Computed values

Q: What does optB88-vdW//rev-vdW-DF2 give for cyclo[CH$_2$CH$_2$CH$_2$CHCH] on Ni-terminated δ-Ni$_2$Si(100) (axes b < a < c) (remark: the same calculation in rev-vdW-DF2 missed its lab check on binding energies)?
A: The adsorption free energy in the harmonic approximation at 200 °C and 10 Pa is -0.24 eV, the adsorption free energy in the harmonic approximation at 300 °C and 10 Pa is 0.03 eV and the adsorption free energy in the harmonic approximation at 400 °C and 10 Pa is 0.30 eV.

Q: What does optB88-vdW//rev-vdW-DF2 give for NiSi(111) slab, Ni/Si-terminated, with adsorbed atomic F (remark: the same calculation in rev-vdW-DF2 missed its lab check on binding energies)?
A: The adsorption free energy in the harmonic approximation at 200 °C and 10 Pa is -4.61 eV, the adsorption free energy in the harmonic approximation at 300 °C and 10 Pa is -4.40 eV and the adsorption free energy in the harmonic approximation at 400 °C and 10 Pa is -4.19 eV.

Task: estimate the r2SCAN+rVV10//rev-vdW-DF2 result for SiCl$_2$I$_2$/C49-TiSi$_2$(021) (Si-terminated, a < c < b) (remark: the same calculation in rev-vdW-DF2 missed its lab check on binding energies).
Answer: adsorption free energy in the harmonic approximation at 200 °C and 10 Pa 0.80 eV, adsorption free energy in the harmonic approximation at 300 °C and 10 Pa 1.05 eV and adsorption free energy in the harmonic approximation at 400 °C and 10 Pa 1.31 eV

Q: What does r2SCAN+rVV10//rev-vdW-DF2 give for Si-terminated PtSi(011) with an adsorbed I atom (axes b < a < c) (remark: the same calculation in rev-vdW-DF2 missed its lab check on binding energies)?
A: The adsorption free energy in the harmonic approximation at 200 °C and 10 Pa is -1.89 eV, the adsorption free energy in the harmonic approximation at 300 °C and 10 Pa is -1.69 eV and the adsorption free energy in the harmonic approximation at 400 °C and 10 Pa is -1.49 eV.